Calculated properties

Li4CaN2 [No. 141] by r2SCAN shifted to the HSE06 gap -> refractive index at 589 nm (E ⊥ c) 2.47, real part of the refractive index for E ∥ c at 589 nm 2.54
RbHSeO4 (rubidium hydrogen selenate) [No. 1] by r2SCAN -> occupation n_4p per Rb atom 6.0, occupied Rb 4p band center relative to the valence band maximum -7.65 eV, occupation n_1s per H atom 0.4, occupied H 1s band center relative to the valence band maximum -6.98 eV, occupation n_4p per Se atom 1.5, occupied Se 4p band center relative to the valence band maximum -4.91 eV
Sr4RuNbO8 [No. 65], Ru-99 Moessbauer spectrometry by r2SCAN -> Ru Mössbauer isomer shift with respect to ruthenium metal -0.50 mm/s, quadrupolar coupling constant at the Ru nucleus -1.35 mm/s, main component V_zz of the EFG tensor at Ru -17.5 ×10²¹ V/m², EFG asymmetry parameter η at the Ru site 0.22
TiNbMn2 [No. 123] by r2SCAN -> mean atomic volume 13.7 Å3/atom
In3AsTeSe2 [Cm] by r2SCAN+rVV10 -> average Bader volume of In 22.6 Å^3, average Bader volume of As 32.1 Å^3, average Bader volume of Te 41.8 Å^3, average Bader volume of Se 37.7 Å^3
C28H22Cl4N2Pt [No. 2] by r2SCAN+rVV10 -> energy above the ground-state hull 234 meV/atom, E_coh 5.09 eV per atom, ρ_calc 1.79 g/cc, heat of formation with spin-orbit effects included -0.033 eV per atom
CsRb2CdF5 [No. 71] by r2SCAN -> occupation n_2p per F atom 5.8, occupied F 2p band center relative to the valence band maximum -1.33 eV
C13H13CuKN2O3S [P-1] by r2SCAN+rVV10 -> C24 -0.7 GPa, C25 -2.3 GPa, C26 1.3 GPa, C34 0.0 GPa, C35 -0.3 GPa, C36 0.2 GPa
WMo2Se4S2 [P3m1] by r2SCAN+rVV10 -> computed slope of the minimum direct gap vs. ln(V/V_0) -0.98 eV, bulk modulus 35.1 GPa
Cs3KH4 [No. 65] by r2SCAN+rVV10 -> average Bader volume of Cs 41.4 Å^3, average Bader volume of K 25.7 Å^3, average Bader volume of H 20.3 Å^3
NaCl-type rhodium monohydride by HSE06 -> largest sphere-integrated Rh moment magnitude 0.85 μ_B
Sc6Si2SbSe3 [C2/m] by r2SCAN -> ⟨q_Bader⟩(Sc) 1.61 e, ⟨q_Bader⟩(Si) -1.92 e, ⟨q_Bader⟩(Sb) -1.57 e, ⟨q_Bader⟩(Se) -1.42 e
NbSb3(PO4)6 [No. 146] by r2SCAN shifted to the HSE06 gap -> refractive index at 589 nm (E ⊥ c) 1.83, real part of the refractive index for E ∥ c at 589 nm 1.81
Sr2PtRuO6 [No. 12] by r2SCAN -> 4d-projected local density of states at the Fermi level per eV per strontium atom 0.012, 5d-projected local density of states at the Fermi level per eV per platinum atom 0.27, 4d-projected local density of states at the Fermi level per eV per ruthenium atom 0.77, 2p-projected local density of states at the Fermi level per eV per oxygen atom 0.078
Mg2In6Bi [No. 12] by r2SCAN -> C46 1.3 GPa
Mg3Pd4Ga2 [P-3m1] by r2SCAN -> occupation n_4d per Pd atom 9.5, barycentre of the filled part of the Pd 4d band referenced to the Fermi energy -3.45 eV, occupation n_4s per Ga atom 1.3, barycentre of the filled part of the Ga 4s band referenced to the Fermi energy -6.92 eV, occupation n_4p per Ga atom 2.7, barycentre of the filled part of the Ga 4p band referenced to the Fermi energy -3.42 eV